{"compound": "SnPdBa (001) surface", "space_group": "P213, cubic", "system": "3.5 Å thin film", "method": "DFT (PBEsol)", "remark": "doubtful", "DOS within ~0.2 eV of E_F [states/eV per atom]": 0.930}
{"compound": "AgAu2PdCa4 (11-20) surface", "space_group": "R-3m, rhombohedral", "system": "5.0 Å thin film", "method": "r2SCAN meta-GGA", "DOS within ~0.2 eV of E_F [states/eV per atom]": 0.511}
{"compound": "Ag2In3", "space_group": "C2/m", "system": "(100) surface, 13.5 Å film", "method": "HSE06 hybrid DFT", "DOS within ~0.2 eV of E_F [states/eV per atom]": 0.317}
{"compound": "Sn2InTe4 (110) surface", "space_group": "I-42d, tetragonal", "system": "3.7 Å thin film", "method": "MS-PBEl", "DOS within ~0.2 eV of E_F [states/eV per atom]": 0.655}
{"compound": "CuPtNb", "space_group": "P-6m2, hexagonal", "method": "DFT (PBEsol)", "DOS within ~0.2 eV of E_F [states/eV per atom]": 0.656, "average v_F [10⁵ m/s]": 5.116, "G_VRH [GPa]": 85.52, "Young's modulus E in the Hill approximation [GPa]": 228.4, "second-order elastic constant C11 [GPa]": 386.9, "second-order elastic constant C12 [GPa]": 214.1}
{"compound": "RhMoZr6 (100) surface", "space_group": "I4/mmm, tetragonal", "system": "11.6 Å thin film", "method": "r2SCAN meta-GGA", "DOS within ~0.2 eV of E_F [states/eV per atom]": 1.089}
{"compound": "In2Rh (111) surface", "space_group": "Fm-3m, cubic", "system": "10.9 Å thin film", "method": "DFT (PBEsol)", "remark": "doubtful", "DOS within ~0.2 eV of E_F [states/eV per atom]": 0.518}
{"compound": "AgZrMg", "system": "(110) film, film thickness ~12 Å, plane indexed on the ordered lattice, Cu replacing the outermost Ag atoms", "method": "DFT (PBEsol)", "DOS within ~0.2 eV of E_F [states/eV per atom]": 0.733, "degree of spin polarisation around E_F [%]": -1.19, "largest on-site spin moment [μB]": 0.189}
{"compound": "ZrIr2Si", "space_group": "Cmcm", "method": "HSE06 hybrid DFT", "DOS within ~0.2 eV of E_F [states/eV per atom]": 0.447}
{"compound": "CrMo3C2N2", "space_group": "P3m1", "system": "(11-20) surface, 4.2 Å film", "method": "r2SCAN+rVV10", "DOS within ~0.2 eV of E_F [states/eV per atom]": 0.645}
{"compound": "GaFe4Hf5", "space_group": "P4/mmm, tetragonal", "method": "HSE06 hybrid DFT", "DOS within ~0.2 eV of E_F [states/eV per atom]": 0.285, "largest on-site spin moment [μB]": 1.696}
{"compound": "MoZr2N3 (100) surface", "space_group": "C2/m, monoclinic", "system": "11.4 Å thin film", "method": "BEEF-vdW", "DOS within ~0.2 eV of E_F [states/eV per atom]": 0.384}
{"compound": "Pd3Pt4Ru", "space_group": "I4/mmm, tetragonal", "method": "mBEEF", "DOS within ~0.2 eV of E_F [states/eV per atom]": 1.485}
{"compound": "SnAu3La3Mg2 (010) surface", "space_group": "Amm2, orthorhombic", "system": "19.6 Å thin film", "method": "HISS", "DOS within ~0.2 eV of E_F [states/eV per atom]": 0.574}
{"compound": "Pd5Se", "space_group": "C2/m, monoclinic", "method": "HSE06 hybrid DFT", "DOS within ~0.2 eV of E_F [states/eV per atom]": 0.555}
{"compound": "Ba2SrAg", "space_group": "Pnma", "system": "(010) surface, 11.1 Å film", "method": "HSE06 hybrid DFT", "DOS within ~0.2 eV of E_F [states/eV per atom]": 1.142}
{"compound": "Hf4MoGe3", "space_group": "I4/mcm", "system": "(101) surface, 7.0 Å film", "method": "HSE06 hybrid DFT", "DOS within ~0.2 eV of E_F [states/eV per atom]": 0.451}
{"compound": "YRu2Ge2", "space_group": "I4/mmm", "system": "(100) surface, 4.2 Å film", "method": "BEEF-vdW", "DOS within ~0.2 eV of E_F [states/eV per atom]": 1.039}
{"compound": "AlIn2As3 (10-10) surface", "space_group": "P-3m1, trigonal", "system": "10.2 Å thin film", "method": "DFT (PBEsol)", "DOS within ~0.2 eV of E_F [states/eV per atom]": 0.407}
{"compound": "Cu2RhFe", "space_group": "I-4m2, tetragonal", "method": "DFT (PBEsol)", "DOS within ~0.2 eV of E_F [states/eV per atom]": 0.651, "average v_F [10⁵ m/s]": 3.034, "degree of spin polarisation around E_F [%]": -30.94, "G_VRH [GPa]": 73.06, "Young's modulus E in the Hill approximation [GPa]": 194.9, "second-order elastic constant C11 [GPa]": 243.3}
{"compound": "AgCuAl3", "space_group": "P-3m1", "method": "optPBE-vdW", "DOS within ~0.2 eV of E_F [states/eV per atom]": 0.282}
{"compound": "Al3Zr2 (110) surface", "space_group": "P4/m, tetragonal", "system": "18.7 Å thin film", "method": "r2SCAN+D3(BJ)", "DOS within ~0.2 eV of E_F [states/eV per atom]": 0.596}
{"compound": "In2Pd4Ti3 (10-10) surface", "space_group": "P-3m1, trigonal", "system": "7.7 Å thin film", "method": "MS-B86bl", "DOS within ~0.2 eV of E_F [states/eV per atom]": 0.793, "degree of spin polarisation around E_F [%]": 2.88, "largest on-site spin moment [μB]": 0.821}
{"compound": "Zn2Zr4S (100) surface", "space_group": "C2/m, monoclinic", "system": "8.9 Å thin film", "method": "DFT-LDA", "DOS within ~0.2 eV of E_F [states/eV per atom]": 1.164}